We ran HSE06 on r²SCAN geometries on an O atom (bonded to 3 In; to 3 In and 1 Ga without the defect; 2.53 Å from the defect) at an O vacancy (charge +2; the missing O was bonded to 2 In and 2 Zn; nearest metals Zn at 2.1 Å, In at 2.3 Å, In at 2.4 Å, Zn at 2.6 Å and Ga at 3.2 Å) in a-InGaZnO4 (remark: such values missed their lab check; a learned potential made the glass) and found that its quadrupole coupling C_Q of ¹⁷O is 4.39 MHz.
We ran HSE06 on r²SCAN geometries on an O atom (bonded to 4 In; 2.54 Å from the defect) at an O vacancy holding two H (charge +2; as one H on metal and a hydroxyl; the missing O was bonded to 3 In and 1 Zn; nearest metals Zn at 1.9 Å, In at 2.2 Å, In at 2.2 Å, In at 2.7 Å and Zn at 3.3 Å) in amorphous In-Zn oxide (In:Zn = 1:1) (remark: such values missed their lab check; a learned potential made the glass; the structure isn't a minimum in HSE06) and found that its quadrupole coupling C_Q of ¹⁷O is 2.48 MHz.
When an O atom (bonded to 2 In and 2 Zn; 2.90 Å from the defect) at an O vacancy holding two H (charge 0; as two H on metals; the missing O was bonded to 2 In and 1 Ga; nearest metals Ga at 1.8 Å, In at 2.1 Å, Zn at 3.0 Å, In at 3.2 Å and Zn at 3.4 Å) in amorphous multicomponent oxide with In, Ga and Zn cations in a mole ratio of 5:1:6 is calculated with r2SCAN (remark: such values missed their lab check; a learned potential made the glass; includes a lasting rearrangement of the glass), the quadrupole coupling C_Q of ¹⁷O is 2.21 MHz and the field-gradient asymmetry η is 0.68.
When an O atom (bonded to 3 Ga; 2.50 Å from the defect) at an O vacancy holding two H (charge 0; as two H on metals; the missing O was bonded to 3 Ga; nearest metals Ga at 1.7 Å, Ga at 1.9 Å, Ga at 2.1 Å, Ga at 2.9 Å and Ga at 3.2 Å) in a-Ga2O3 is calculated with LAK on r²SCAN geometries (remark: such values missed their lab check; a learned potential made the glass), the quadrupole coupling C_Q of ¹⁷O is 5.24 MHz.
We ran r2SCAN on an O atom (bonded to 4 In; 3.29 Å from the defect) at an O vacancy (charge +2; the missing O was bonded to 4 In; nearest metals In at 2.3 Å, In at 2.4 Å, In at 2.4 Å, In at 2.8 Å and In at 3.4 Å) in amorphous In-Ga-Zn oxide (In:Ga:Zn = 10:1:1) (remark: such values missed their lab check; a learned potential made the glass) and found that its quadrupole coupling C_Q of ¹⁷O is -1.46 MHz and its field-gradient asymmetry η is 0.89.
When an O atom (bonded to 3 In at 2.07 to 2.15 Å) in a-InZnO (In:Zn = 5:1) (defect-free, quenched sample 2) is calculated with HSE06 on r²SCAN geometries (remark: such values missed their lab check; a learned potential made the glass), the quadrupole coupling C_Q of ¹⁷O is 2.06 MHz.
When an O atom (bonded to 4 In; 2.90 Å from the defect) at an O vacancy holding two H (charge 0; as two H on metals; the missing O was bonded to 3 In; nearest metals In at 1.9 Å, In at 2.1 Å, In at 2.1 Å, In at 3.7 Å and In at 3.7 Å) in a-InGaO (In:Ga = 3:1) is calculated with HSE06 on r²SCAN geometries (remark: such values missed their lab check; a learned potential made the glass), the quadrupole coupling C_Q of ¹⁷O is 4.49 MHz.
We ran r²SCAN with semicore states on an O atom (bonded to 2 In and 2 Zn at 2.06 to 2.16 Å) in amorphous In-Ga-Zn oxide (In:Ga:Zn = 2:1:1) (defect-free, quenched sample 2) (remark: such values missed their lab check; a learned potential made the glass) and found that its quadrupole coupling C_Q of ¹⁷O is -2.29 MHz.
When an O atom (bonded to 2 In, 1 Ga and 1 Zn at 1.90 to 2.22 Å) in amorphous multicomponent oxide with In, Ga and Zn cations in a mole ratio of 3:1:2 (defect-free, quenched sample 1) is calculated with r2SCAN (remark: such values missed their lab check; a learned potential made the glass), the quadrupole coupling C_Q of ¹⁷O is 1.82 MHz and the field-gradient asymmetry η is 0.62.
When an O atom (bonded to 2 Ga and 1 Zn; 3.86 Å from the defect) at interstitial H (charge +1; as a hydroxyl; nearest metals In at 2.5 Å, In at 2.7 Å, Ga at 3.0 Å, In at 3.2 Å and In at 3.3 Å) in amorphous multicomponent oxide with In, Ga and Zn cations in a mole ratio of 1:4:1 is calculated with r2SCAN (remark: such values missed their lab check; a learned potential made the glass), the quadrupole coupling C_Q of ¹⁷O is 5.14 MHz and the field-gradient asymmetry η is 0.25.
We ran LAK on r²SCAN geometries on an O atom (bonded to 3 In; 3.66 Å from the defect) at an O vacancy (charge +2; the missing O was bonded to 2 In and 1 Ga; nearest metals In at 2.1 Å, In at 2.4 Å, Ga at 2.6 Å, Ga at 3.6 Å and In at 3.7 Å) in a-InGaO (In:Ga = 1:1) (remark: such values missed their lab check; a learned potential made the glass; includes a lasting rearrangement of the glass) and found that its quadrupole coupling C_Q of ¹⁷O is 5.32 MHz.
When an O atom (bonded to 4 Zn; 3.77 Å from the defect) at interstitial H (charge -1; as a hydroxyl; nearest metals Zn at 2.2 Å, In at 2.4 Å, Zn at 2.5 Å, In at 2.6 Å and Zn at 2.6 Å) in a-InZnO (In:Zn = 1:3) is calculated with LAK on r²SCAN geometries (remark: such values missed their lab check; a learned potential made the glass; it may ionize in a larger cell; metals trap two of the electrons, and in HSE06 such forms are almost never as stable as charge +1; includes a lasting rearrangement of the glass), the quadrupole coupling C_Q of ¹⁷O is 2.86 MHz.
We ran LAK on r²SCAN geometries on an O atom (bonded to 2 Ga and 2 Zn at 1.84 to 2.29 Å) in amorphous Ga-Zn oxide (Ga:Zn = 2:1) (defect-free, quenched sample 1) (remark: such values missed their lab check; a learned potential made the glass) and found that its quadrupole coupling C_Q of ¹⁷O is -3.28 MHz.
When an O atom (neighbours Zn at 1.93 Å (which has 4 O), Zn at 1.94 Å (4 O), Zn at 1.96 Å (4 O), In at 2.09 Å (5 O); 2.98 Å from the defect) at an O vacancy (charge +2; the missing O was bonded to 2 In and 2 Zn; nearest metals Zn at 2.2 Å, Zn at 2.7 Å, In at 2.9 Å, Ga at 3.1 Å and Ga at 3.1 Å) in amorphous In-Ga-Zn oxide (In:Ga:Zn = 3:1:1) is calculated with LAK on r²SCAN geometries (remark: such values missed their lab check; a learned potential made the glass), the quadrupole coupling C_Q of ¹⁷O is 2.49 MHz and the field-gradient asymmetry η is 0.30.
When an O atom (bonded to 2 In and 1 Ga; 2.69 Å from the defect) at interstitial H (charge -1; as a hydroxyl; nearest metals Zn at 2.5 Å, Ga at 2.5 Å, In at 2.7 Å, Ga at 2.8 Å and Ga at 2.8 Å) in amorphous multicomponent oxide with In, Ga and Zn cations in a mole ratio of 2:2:1 is calculated with r2SCAN (remark: such values missed their lab check; a learned potential made the glass; metals trap two of the electrons, and in HSE06 such forms are almost never as stable as charge +1), the quadrupole coupling C_Q of ¹⁷O is 5.66 MHz and the field-gradient asymmetry η is 0.21.
We ran LAK on r²SCAN geometries on an O atom (bonded to 1 In, 1 Ga and 1 Zn; 1.98 Å from the defect) at interstitial H (charge +1; as a hydroxyl; nearest metals Ga at 2.4 Å, Ga at 2.4 Å, Zn at 2.4 Å, Ga at 2.7 Å and Zn at 2.9 Å) in amorphous multicomponent oxide with In, Ga and Zn cations in a mole ratio of 1:2:1 (remark: such values missed their lab check; a learned potential made the glass) and found that its quadrupole coupling C_Q of ¹⁷O is 3.96 MHz.
We ran LAK on r²SCAN geometries on an O atom (neighbours Ga at 1.86 Å (which has 4 O), Zn at 2.11 Å (4 O), Zn at 2.13 Å (4 O), In at 2.19 Å (5 O); 2.4 Å from the defect) at an O vacancy holding one H (charge +1; as H on metal; the missing O was bonded to 2 In, 1 Ga and 1 Zn; nearest metals In at 2.1 Å, In at 2.3 Å, Ga at 2.3 Å, Zn at 3.0 Å and Zn at 3.4 Å) in amorphous multicomponent oxide with In, Ga and Zn cations in a mole ratio of 2:1:3 (remark: such values missed their lab check; a learned potential made the glass) and found that its quadrupole coupling C_Q of ¹⁷O is -1.81 MHz and its field-gradient asymmetry η is 0.48.
We ran r2SCAN on an O atom (bonded to 2 In and 1 Ga; to 3 In and 1 Ga without the defect; 3.75 Å from the defect) at interstitial H (charge -1; as a hydroxyl; nearest metals Zn at 2.4 Å, Ga at 2.5 Å, Zn at 3.0 Å, In at 3.2 Å and Ga at 3.3 Å) in amorphous multicomponent oxide with In, Ga and Zn cations in a mole ratio of 4:2:3 (remark: such values missed their lab check; a learned potential made the glass; it may ionize in a larger cell; metals trap two of the electrons, and in HSE06 such forms are almost never as stable as charge +1; includes a lasting rearrangement of the glass) and found that its quadrupole coupling C_Q of ¹⁷O is 4.97 MHz and its field-gradient asymmetry η is 0.53.
We ran HSE06 on r²SCAN geometries on an O atom (bonded to 2 Ga and 1 Zn; 3.08 Å from the defect) at interstitial H (charge -1; as H on metal; nearest metals Ga at 1.6 Å, Ga at 2.4 Å, Zn at 2.4 Å, Ga at 2.8 Å and Zn at 2.9 Å) in amorphous multicomponent oxide with In, Ga and Zn cations in a mole ratio of 1:3:2 (remark: such values missed their lab check; a learned potential made the glass; usually not the lowest form at this charge; includes a lasting rearrangement of the glass; the sign means little, as η is near 1) and found that its quadrupole coupling C_Q of ¹⁷O is -4.44 MHz.
We ran HSE06 on r²SCAN geometries on an O atom (bonded to 4 In; 3.23 Å from the defect) at interstitial H (charge -1; as a hydroxyl; nearest metals In at 2.4 Å, Zn at 2.5 Å, In at 2.5 Å, In at 2.8 Å and In at 2.9 Å) in amorphous multicomponent oxide with In, Ga and Zn cations in a mole ratio of 4:1:1 (remark: such values missed their lab check; a learned potential made the glass; metals trap two of the electrons, and in HSE06 such forms are almost never as stable as charge +1; includes a lasting rearrangement of the glass) and found that its quadrupole coupling C_Q of ¹⁷O is 1.19 MHz.
We ran r2SCAN on an O atom (bonded to 2 Ga and 1 Zn; 3.94 Å from the defect) at an O vacancy holding two H (charge 0; as two H on metals; the missing O was bonded to 1 In, 1 Ga and 1 Zn; nearest metals Ga at 2.2 Å, Zn at 2.2 Å, In at 2.3 Å, Zn at 3.3 Å and Zn at 3.5 Å) in amorphous In-Ga-Zn oxide (In:Ga:Zn = 1:3:6) (remark: such values missed their lab check; a learned potential made the glass) and found that its quadrupole coupling C_Q of ¹⁷O is 5.76 MHz and its field-gradient asymmetry η is 0.58.
We ran r2SCAN on an O atom (bonded to 2 In and 2 Ga; 2.59 Å from the defect) at an O vacancy holding one H (charge +1; as H on metal; the missing O was bonded to 3 In and 1 Ga; nearest metals In at 2.1 Å, Ga at 2.1 Å, In at 2.4 Å, In at 2.6 Å and In at 3.3 Å) in a-InGaO (In:Ga = 2:1) (remark: such values missed their lab check; a learned potential made the glass) and found that its quadrupole coupling C_Q of ¹⁷O is -3.19 MHz and its field-gradient asymmetry η is 0.10.
When an O atom (bonded to 1 In, 1 Ga and 1 Zn; 2.94 Å from the defect) at interstitial H (charge -1; as a hydroxyl; nearest metals Ga at 2.5 Å, Zn at 2.8 Å, In at 2.9 Å, Ga at 3.0 Å and Zn at 3.3 Å) in amorphous multicomponent oxide with In, Ga and Zn cations in a mole ratio of 1:1:2 is calculated with r2SCAN (remark: such values missed their lab check; a learned potential made the glass; metals trap two of the electrons, and in HSE06 such forms are almost never as stable as charge +1; includes a lasting rearrangement of the glass), the quadrupole coupling C_Q of ¹⁷O is 5.47 MHz and the field-gradient asymmetry η is 0.45.
We ran r2SCAN on an O atom (bonded to 1 Ga and 3 Zn; to 1 Ga and 2 Zn without the defect; 2.78 Å from the defect) at an O vacancy holding two H (charge 0; as two H on metals; the missing O was bonded to 2 Ga and 1 Zn; nearest metals Ga at 1.8 Å, Zn at 2.0 Å, Zn at 2.5 Å, Zn at 2.6 Å and Zn at 3.5 Å) in a-GaZnO (Ga:Zn = 1:2) (remark: such values missed their lab check; a learned potential made the glass; includes a lasting rearrangement of the glass) and found that its quadrupole coupling C_Q of ¹⁷O is 2.69 MHz and its field-gradient asymmetry η is 0.82.